Calculated properties

Within PET-OMat-S (machine-learned potential), MgZn2Se3 (space group Imm2) (+3% uniaxial strain along [001]) is found to have an energy relative to the unstrained cell of 2.874 meV/atom and a uniaxial stress, positive in tension of 1.289 GPa.